DFT results

Q: What does a collision-limit estimate on PBE0-D3(BJ) give for the gas-phase reaction YCl3(C2H4) → YCl3 + C2H4 (remark: not checked against measurements)?
A: The log₁₀ of the upper-bound high-pressure-limit rate coefficient in s⁻¹ at 200 °C is 8.2, the log₁₀ of the upper-bound high-pressure-limit rate coefficient in s⁻¹ at 300 °C is 9.6 and the log₁₀ of the upper-bound high-pressure-limit rate coefficient in s⁻¹ at 400 °C is 10.7.

Task: estimate the a collision-limit estimate on CCSD(T)//PBE0-D3(BJ) result for the gas-phase reaction [CaBr2]2 → 2 CaBr2 (remark: not checked against measurements).
Answer: log₁₀ of the upper-bound high-pressure-limit rate coefficient in s⁻¹ at 200 °C -5.5, log₁₀ of the upper-bound high-pressure-limit rate coefficient in s⁻¹ at 300 °C -1.5 and log₁₀ of the upper-bound high-pressure-limit rate coefficient in s⁻¹ at 400 °C 1.3

Q: What does a collision-limit estimate on ωB97M(2)//PBE0-D3(BJ) give for the gas-phase reaction Li(acac) → Li + acac (acac: acetylacetonato) (remark: not checked against measurements)?
A: The log₁₀ of the upper-bound high-pressure-limit rate coefficient in s⁻¹ at 200 °C is -35.1, the log₁₀ of the upper-bound high-pressure-limit rate coefficient in s⁻¹ at 300 °C is -26.0 and the log₁₀ of the upper-bound high-pressure-limit rate coefficient in s⁻¹ at 400 °C is -19.5.

Task: estimate the a collision-limit estimate on CCSD(T)//PBE0-D3(BJ) result for the gas-phase reaction SeH(NMe2) → SeH + NMe2 (remark: not checked against measurements).
Answer: log₁₀ of the upper-bound high-pressure-limit rate coefficient in s⁻¹ at 200 °C -4.3, log₁₀ of the upper-bound high-pressure-limit rate coefficient in s⁻¹ at 300 °C -0.4 and log₁₀ of the upper-bound high-pressure-limit rate coefficient in s⁻¹ at 400 °C 2.3

Task: estimate the a collision-limit estimate on r2SCAN-D4//PBE0-D3(BJ) result for the gas-phase reaction BiH2(CF3) → BiH2 + CF3 (remark: not checked against measurements).
Answer: log₁₀ of the upper-bound high-pressure-limit rate coefficient in s⁻¹ at 200 °C -2.8, log₁₀ of the upper-bound high-pressure-limit rate coefficient in s⁻¹ at 300 °C 0.8 and log₁₀ of the upper-bound high-pressure-limit rate coefficient in s⁻¹ at 400 °C 3.3

Q: What does a collision-limit estimate on CCSD(T)//PBE0-D3(BJ) give for the gas-phase reaction [GaH2Br]2 → 2 GaH2Br (remark: not checked against measurements)?
A: The log₁₀ of the upper-bound high-pressure-limit rate coefficient in s⁻¹ at 200 °C is 6.7, the log₁₀ of the upper-bound high-pressure-limit rate coefficient in s⁻¹ at 300 °C is 8.6 and the log₁₀ of the upper-bound high-pressure-limit rate coefficient in s⁻¹ at 400 °C is 10.0.

Q: What does a collision-limit estimate on PBE0-D3(BJ) give for the gas-phase reaction Ti(NMe2)3(OiPr) → Ti(NMe2)3 + OiPr (remark: not checked against measurements)?
A: The log₁₀ of the upper-bound high-pressure-limit rate coefficient in s⁻¹ at 200 °C is -27.8, the log₁₀ of the upper-bound high-pressure-limit rate coefficient in s⁻¹ at 300 °C is -19.6 and the log₁₀ of the upper-bound high-pressure-limit rate coefficient in s⁻¹ at 400 °C is -13.7.

Task: estimate the a collision-limit estimate on ωB97M-V//PBE0-D3(BJ) result for the gas-phase reaction [GaH2(OMe)]2 → 2 GaH2(OMe) (remark: not checked against measurements).
Answer: log₁₀ of the upper-bound high-pressure-limit rate coefficient in s⁻¹ at 200 °C -1.3, log₁₀ of the upper-bound high-pressure-limit rate coefficient in s⁻¹ at 300 °C 2.3 and log₁₀ of the upper-bound high-pressure-limit rate coefficient in s⁻¹ at 400 °C 4.8

Task: estimate the a collision-limit estimate on PBE0-D3(BJ) result for the gas-phase reaction MoO2Br2 → MoOBr2 + O (remark: not checked against measurements).
Answer: log₁₀ of the upper-bound high-pressure-limit rate coefficient in s⁻¹ at 200 °C -44.5, log₁₀ of the upper-bound high-pressure-limit rate coefficient in s⁻¹ at 300 °C -33.6 and log₁₀ of the upper-bound high-pressure-limit rate coefficient in s⁻¹ at 400 °C -25.9

Q: What does a collision-limit estimate on ωB97M(2)//PBE0-D3(BJ) give for the gas-phase reaction GeHBr3 → GeBr3 + H (remark: not checked against measurements)?
A: The log₁₀ of the upper-bound high-pressure-limit rate coefficient in s⁻¹ at 200 °C is -18.3, the log₁₀ of the upper-bound high-pressure-limit rate coefficient in s⁻¹ at 300 °C is -12.2 and the log₁₀ of the upper-bound high-pressure-limit rate coefficient in s⁻¹ at 400 °C is -7.9.

Q: What does a collision-limit estimate on PBE0-D3(BJ) give for the gas-phase reaction Si(allyl)(NMe2)3 → Si(NMe2)3 + allyl (remark: not checked against measurements)?
A: The log₁₀ of the upper-bound high-pressure-limit rate coefficient in s⁻¹ at 200 °C is -12.9, the log₁₀ of the upper-bound high-pressure-limit rate coefficient in s⁻¹ at 300 °C is -7.2 and the log₁₀ of the upper-bound high-pressure-limit rate coefficient in s⁻¹ at 400 °C is -3.1.

Task: estimate the a collision-limit estimate on ωB97M(2)//PBE0-D3(BJ) result for the gas-phase reaction TiI2 → TiI + I (remark: not checked against measurements).
Answer: log₁₀ of the upper-bound high-pressure-limit rate coefficient in s⁻¹ at 200 °C -23.4, log₁₀ of the upper-bound high-pressure-limit rate coefficient in s⁻¹ at 300 °C -16.5 and log₁₀ of the upper-bound high-pressure-limit rate coefficient in s⁻¹ at 400 °C -11.6